Computed values

At the HSE level, Sr on La's site next to interstitial H in hexagonal La2O3 (P-3m1) (in its lowest form at each charge) (remark: not checked against measurements) shows a ΔE<sub>f</sub> (q = 0) at a hydrostatic volume change ΔV/V<sub>0</sub> = -1.5% of 63 meV, a ΔE<sub>f</sub> (q = 0) at a hydrostatic volume change ΔV/V<sub>0</sub> = +1.5% of -70 meV, an E<sub>form</sub>(ε<sub>biax</sub> = -2%) − E<sub>form</sub>(ε<sub>biax</sub> = 0), (001) plane, q = 0 of 186 meV, an E<sub>form</sub>(ε<sub>biax</sub> = +2%) − E<sub>form</sub>(ε<sub>biax</sub> = 0), (001) plane, q = 0 of -221 meV, a ΔE<sub>form</sub> (-1% strain, uniaxial stress ∥ [100], q = 0, most stable orientation) of 0 meV and a ΔE<sub>form</sub> (+1% strain, uniaxial stress ∥ [100], q = 0, most stable orientation) of -42 meV. At the r²SCAN level, an added Ni atom in cobalt disilicide (Fm-3m, #225) (occupying a Co site after displacing its Co atom) shows a point-defect relaxation volume from a 192-site supercell calculation of 3.7 Å^3, a minimum interatomic distance between the defect atom and Si of 2.34 angstrom and a Q<sub>Bader</sub>(Ni), defect atom of -1.04 e. At the B3LYP-D4/C-PCM level, In–O bond cleavage in In(OH)<sub>2</sub>(H<sub>2</sub>O)-OIn(OH)<sub>2</sub>(H<sub>2</sub>O) (a cluster model of In<sub>2</sub>O<sub>3</sub>) by H<sub>2</sub>SO<sub>4</sub> in aqueous solution (with 3 extra waters treated explicitly, 1 mol L⁻¹ preassembled etchant, metal first coordinates the incoming group) (remark: this method missed its lab check; the metal has fewer neighbors than in many solids, so may react far more easily than its film; the metal may hold too few waters; ωB97M-V's barriers on metals are below measured ones; forms with a further bridge, which can be much lower, were left out) shows a Gibbs free energy rise ΔG (25 °C, between the two barrier-defining points of ωB97M-V) of 57.4 kJ/mol. At the harmonic transition-state theory on optB88-vdW//rev-vdW-DF2 level, the reaction MoH2Cp2* + O* → MoH2(cyclo[CCHCHCHCH])(Cp)* + OH* on Mo(110) precovered with 11.4 O per nm² (supercell area of 1.75 nm²) (remark: the same calculation in rev-vdW-DF2 missed its lab check on clean surfaces' barriers; an adsorbate's ring lies on the surface, and has nearly left its metal; the layer rearranges into a lower form than its reference; the layer has a lower arrangement that the search missed; the barrier may be far too high, as the path may not begin at the reactant's lowest pose; the layer rearranges into a higher form than its reference, and a lower one may exist; may be too fast, as any rise to the separated fragments isn't counted) shows a log10(k<sub>f</sub>/s⁻¹) at 200 °C, per site at unit coverages of -3.7, a log10(k<sub>f</sub>/s⁻¹) at 300 °C, per site at unit coverages of -0.6 and a log10(k<sub>f</sub>/s⁻¹) at 400 °C, per site at unit coverages of 1.5.